Computed values

At the r2SCAN level, CuGaI₄ [I4̄] (at 1 GPa) (remark: without LO-TO splitting) shows a highest Γ-point phonon frequency of 215 1/cm.
According to r2SCAN, Cs₂Zn₂SnTe₄ [C2/m] (on the lattice of Cs2Cd2SnTe4) (remark: without LO-TO splitting) has a highest Γ-point phonon frequency of 187 1/cm.
According to PBEsol, Mg₂TiCd [P4/mmm] (remark: not the ground state) has a minimum optical phonon frequency ω_min at the Γ point (imaginary modes negative) of 139.1 1/cm.
According to PBEsol+D3(BJ), CsCP [R3m] has an electron effective mass of 1.21 mₑ.
According to r2SCAN, RbAuH2I4 [I222] has an enthalpy of formation of -0.52 eV per atom.
According to HLE17, Zr₂Pt₂GeC [R3m] has a directional harmonic mean hole mass ⟨1/m_h*⟩⁻¹ of 0.235 mₑ.
At the r2SCAN+D4 level, Sr₂OI₂ [Ibam] (+2% biaxial strain in the (100) plane) shows a minimum optical phonon frequency ω_min at the Γ point (imaginary modes negative) of 48.28 1/cm, an average high-frequency dielectric constant of 3.678 and a directionally averaged long-wavelength refractive index of 1.918.
According to WC, MnIrCoSi [F-43m] (at 12 GPa) has a magnetization M of 1.25 μB per atom.
At the r2SCAN level, HfZr₃C₂As₂ [P3m1] shows a 300 K lattice-scattering resistivity in the basal plane of 30.48 micro-ohm cm, a phonon-limited electrical resistivity ρ_c at 300 K of 119.9 micro-ohm cm, an e-ph coupling constant of 0.645 and a mean free path of electrons at 300 K of 3.695 nm.
At the HSE06 level, Ga₂Sb₄N₃As₃ [Pmm2] (on the lattice of Ga2Al4N3As3) shows a computed bandgap energy of 0.00 eV.
According to SevenNet-0 (machine-learned potential), InGa₃P₂Bi₂ [Amm2] (remark: doubtful: it relaxed to a cell whose proportions differ from the given one's by over 8%; without LO-TO splitting) has a highest Γ-point phonon frequency of 297 1/cm.
At the PBEsol level, V₂WSi₂ [P4/mbm] shows a C44 of 138.3 GPa, a Hill-averaged Poisson ratio of 0.273, an isotropic aggregate V_P of 6.681 km s⁻¹, a speed of sound (shear waves, polycrystal) of 3.736 km s⁻¹ and a Debye temperature derived from elastic moduli of 523.6 K.
At the HSE06 level, Ti₄AuCu [P4/mmm] (remark: doubtful: it includes the strain energy of another functional's geometry) shows an enthalpy of formation of -0.23 eV per atom.
At the BEEF-vdW level, Hf₄N₂AsTe [P6̄m2] shows a mean atomic volume of 16.3 Å³ per atom.
At the HSE06 level, fct iron platinum shows a minimum optical phonon frequency ω_min at the Γ point (imaginary modes negative) of 163.5 1/cm.
At the optB86b-vdW level, CuAg [P6/mmm] shows a mean atomic volume of 16.6 Å³ per atom.